Compound; Symmetry; Case; Functional; Remark; ΔE_f [eV atom⁻¹]
TiWCo6; Fm-3m; -; DFT (LDA); -; -0.29
cubic CsFeO2; -; -; DFT-r2SCAN; not the ground state; -1.63
Ag6SbPS6; R3; -; PBEsol+D3(BJ); -; -0.20
Ba2Ag4In3Ga; P-4m2; -; PET-OMat-S (machine-learned potential); doubtful: it relaxed to a cell whose proportions differ from the given one's by over 8%; -0.28
RbCrSnSe4; P1; P1 chemical order, 67% hetero-pairs; DFT-r2SCAN; -; -0.87
Sc3Pt2In; P4/mmm; -; DFT-HSE06; doubtful: it includes the strain energy of another functional's geometry; -1.10
Fe3CoPdMn; P3m1; -; PET-OMat-S (machine-learned potential); -; 0.07
Ba4Au2O; P2_1/m; -; MS-B86bl; doubtful: it includes the strain energy of another functional's geometry; -1.11
Co2TaAl; P4/mmm; -; PET-OMat-S (machine-learned potential); -; -0.39
Li2InAlSSe3; P1; -; DFT-r2SCAN; -; -1.21
ScGaO3; C2/c; -; DFT-HSE06; -; -2.90
Al6Pb5; R-3c; -; DFT-HSE06; doubtful: it includes the strain energy of another functional's geometry; 0.28
TaCo3; R-3m; -; SevenNet-l3i5 (machine-learned potential); -; -0.27
CoPt4Fe3; I4/mmm; -; DFT-r2SCAN; not the ground state; -0.29
Sc3HfAg4; P4/mmm; -; BLYP; -; -0.21
Sn6SiC; P3m1; -; DFT-HSE06; doubtful: it includes the strain energy of another functional's geometry; 0.53
Y2GeCl2; R-3m; -; DFT (LDA); -; -1.83
RbTaP2O8; C2/m; -; AM05; -; -2.46
Y2Sc6SbAs7; Imm2; -; SevenNet-l3i5 (machine-learned potential); -; -1.33
WZnAl2; I4/mmm; -; PET-OMAD-S (machine-learned potential); -; -0.11
PbZn6S7; R3m; -; DFT-r2SCAN; -; -0.87
Gd4MnFe3Si4; I-42m; -; MS1; doubtful: it includes the strain energy of another functional's geometry; -0.47
LaMnSbO6; P312; -; r²SCAN+rVV10; -; -2.49
RuB2; Pmmn; -; DFT-PBEsol; -; -0.31
SnZrGe2O8; P-42m; -; DFT-HSE06; doubtful: it includes the strain energy of another functional's geometry; -1.91
MnOsSe2; P-4m2; -; MS0; doubtful: it includes the strain energy of another functional's geometry; -0.05
Cu2ZrSe2Te; Imm2; -; DFT (LDA); doubtful: it includes the strain energy of another functional's geometry; -0.45
CuMn2InTe4; I-42m; -; DFT-HSE06; -; -0.58
CsBS2; Immm; -; DFT-r2SCAN; -; -1.02
YbAu2; P6/mmm; -; OFR2; -; -0.88
GeHfO3; R3m; -; RPA@r²SCAN; -; -2.63
InSeCl; Pmmn; -; DFT (LDA); doubtful: it includes the strain energy of another functional's geometry; -0.82